DFT results

Calculations on hexagonal Hf5Ge3(10-10) on top of cubic AlP(110) with r²SCAN+rVV10 with HSE06 band edges (remark: this method failed a lab check: a barrier's change between two metals on one substrate) yield an n-type Schottky barrier height of 0.677 eV and a p-type Schottky barrier height of 1.59 eV.
Calculations on cubic LiZn(111) on top of cubic ZnS(110) with r²SCAN+rVV10 with HSE06 band edges (remark: this method failed a lab check: a barrier's change between two metals on one substrate) yield an n-type Schottky barrier height of 1.28 eV and a p-type Schottky barrier height of 2.12 eV.
With r²SCAN with HSE06 band edges, we obtain for the Sr5Si3/SiGe(001) contact an n-type Schottky barrier height of 0.132 eV and a p-type Schottky barrier height of 0.903 eV.
Calculations on P6/mmm HfB2(0001) on P-3m1 MgCl2(0001) with r²SCAN+rVV10 with HSE06 band edges (remark: this method failed a lab check: a barrier's change between two metals on one substrate) yield an n-type Schottky barrier height of 4.03 eV and a p-type Schottky barrier height of 2.97 eV.